formula, symmetry, method, remark, result
Sm2Th3O9, I-4m2, HSE, 4f levels left out, calculated least direct gap 4.39 eV
gamma-SeO2, -, HSE, -, calculated least direct gap 5.28 eV
SrSn2As2, R-3m, HSE, -, calculated least direct gap 0.05 eV; density 5.64 g/cm³
LiCa2SiN3, C2/m, HSE, -, calculated least direct gap 3.98 eV; density 2.99 g/cm³; energy above competing phases 31 meV/atom
TiOSe, R-3m, HSE, -, calculated least direct gap 0.85 eV
Pb4SnTeS4, R3m, HSE, -, calculated least direct gap 0.65 eV
Cd3In2S6, R3, HSEsol, -, calculated least direct gap 2.22 eV; density 4.49 g/cm³; energy above competing phases 48 meV/atom
KTl2GaF6, R-3, HSE, -, calculated least direct gap 5.80 eV
CuTaSe2, P6_3mc, HSE, -, calculated least direct gap 1.52 eV
ZrTi2S6, P-31m, HSE, -, calculated least direct gap 1.55 eV
ZrMo2O8, P-3m1, r2SCAN+U, -, calculated least direct gap 3.75 eV
Rb2PdI5, C2/m, HSE, -, calculated least direct gap 0.85 eV
BePdF6, P-1, HSE, -, calculated least direct gap 3.64 eV
Ca5Se4I2, R3m, HSE, -, calculated least direct gap 3.98 eV
BeAlAsTe, Pmn2_1, HSE, -, calculated least direct gap 2.42 eV
RbScSnO4, Pm, HSE, -, calculated least direct gap 4.72 eV; density 4.45 g/cm³; energy above competing phases 24 meV/atom